Simulation summary

compound	symmetry	theory	result
ordered In0.5Ga0.25Al0.25N	P-42m, No. 111	GGA-PBE	c33 210.1 GPa; c44 104.9 GPa; Poisson's ratio (Hill) 0.284; Vickers hardness (empirical model) 11.32 GPa; longitudinal sound velocity vl (polycrystalline) 6.493 km/s; polycrystalline shear wave velocity 3.565 km/s
ordered Al0.25In0.75P0.25Sb0.75	R3m, No. 160	GGA-PBEsol	heat of formation -0.1 eV atom⁻¹